Computed values

Compound, Space group, Functional, Result
monoclinic CsRb₂TlCl₄, "P2/m, No. 10", r²SCAN+rVV10, rms displacement along one axis at 298 K (Cs) 0.178 Å; rms displacement along one axis at 298 K (Rb) 0.180 Å; rms displacement along one axis at 298 K (Tl) 0.195 Å; rms displacement along one axis at 298 K (Cl) 0.195 Å
orthorhombic Ir₂Si, "Pnma, No. 62", r2SCAN, rms displacement along one axis at 298 K (Ir) 0.057 Å; rms displacement along one axis at 298 K (Si) 0.066 Å
orthorhombic FeAl₆, "Cmcm, No. 63", r2SCAN, rms displacement along one axis at 298 K (Fe) 0.064 Å; rms displacement along one axis at 298 K (Al) 0.094 Å
Mg3Ni2Ga, Fd-3m, r2SCAN, rms displacement along one axis at 298 K (Mg) 0.091 Å; rms displacement along one axis at 298 K (Ni) 0.080 Å; rms displacement along one axis at 298 K (Ga) 0.079 Å
orthorhombic NaLi₃Si₆, "Pnma, No. 62", r2SCAN, rms displacement along one axis at 298 K (Na) 0.142 Å; rms displacement along one axis at 298 K (Li) 0.144 Å; rms displacement along one axis at 298 K (Si) 0.088 Å
C-type Er₂Si₂O₇, -, r2SCAN, rms displacement along one axis at 298 K (Er) 0.066 Å; rms displacement along one axis at 298 K (Si) 0.063 Å; rms displacement along one axis at 298 K (O) 0.088 Å
MoRu7, P-6m2, r2SCAN, rms displacement along one axis at 298 K (Mo) 0.051 Å; rms displacement along one axis at 298 K (Ru) 0.050 Å
orthorhombic Zn₃CrN₄, "Pmn2₁, No. 31", r2SCAN, rms displacement along one axis at 298 K (Zn) 0.078 Å; rms displacement along one axis at 298 K (Cr) 0.057 Å; rms displacement along one axis at 298 K (N) 0.073 Å
PbCl2-type BaBrCl, Pnma, r²SCAN+rVV10, rms displacement along one axis at 298 K (Ba) 0.151 Å; rms displacement along one axis at 298 K (Br) 0.151 Å; rms displacement along one axis at 298 K (Cl) 0.168 Å
WAl5, P6322, r2SCAN, rms displacement along one axis at 298 K (W) 0.052 Å; rms displacement along one axis at 298 K (Al) 0.073 Å
hexagonal La₃AuGeSe₇, "P6₃, No. 173", r²SCAN+rVV10, rms displacement along one axis at 298 K (La) 0.091 Å; rms displacement along one axis at 298 K (Au) 0.109 Å; rms displacement along one axis at 298 K (Ge) 0.091 Å; rms displacement along one axis at 298 K (Se) 0.095 Å
SrAu5, P6/mmm, r2SCAN, rms displacement along one axis at 298 K (Sr) 0.133 Å; rms displacement along one axis at 298 K (Au) 0.108 Å
BiInTe, Pnma, r²SCAN+rVV10, rms displacement along one axis at 298 K (Bi) 0.131 Å; rms displacement along one axis at 298 K (In) 0.134 Å; rms displacement along one axis at 298 K (Te) 0.126 Å
orthorhombic ZnPt₃O₆, "Cmmm, No. 65", r2SCAN, rms displacement along one axis at 298 K (Zn) 0.091 Å; rms displacement along one axis at 298 K (Pt) 0.051 Å; rms displacement along one axis at 298 K (O) 0.068 Å
HgCd2Te3, Cmc21, r²SCAN+rVV10, rms displacement along one axis at 298 K (Hg) 0.200 Å; rms displacement along one axis at 298 K (Cd) 0.168 Å; rms displacement along one axis at 298 K (Te) 0.146 Å
orthorhombic Cu₂O₃, "Fdd2, No. 43", r2SCAN, rms displacement along one axis at 298 K (Cu) 0.069 Å; rms displacement along one axis at 298 K (O) 0.080 Å